DFT results

When monoclinic In3Au2SbP4 (Cm) is calculated with PBEsol+D3(BJ) (remark: doubtful: it includes the strain energy of another functional's geometry), the alloy formation enthalpy from the C2/m parent compounds In3Au2Sb5 and In3Au2P5 is 15.88 meV/atom.
When In3Au2Sb2P3 (Cm) is calculated with PBEsol (remark: doubtful: the cell and its end members may not have kept one structure), the alloy formation enthalpy from the C2/m parent compounds In3Au2Sb5 and In3Au2P5 is 13.24 meV/atom.